DFT results

1. Cs2PdCl6 [Fm-3m]: r2SCAN volume 30.4 A^3/atom
2. ordered Sn0.5Ge0.25Si0.25 [P-4m2], +1% strain applied along the [110] axis: r2SCAN unit cell dimension a 4.312 angstrom, unit-cell edge length c 6.035 angstrom, crystallographic density D_x 5.005 g/cc, mean NN distance 2.624 angstrom, shortest Si–neighbor distance in the first coordination shell 2.617 angstrom, longest Si bond length in the first coordination shell 2.617 angstrom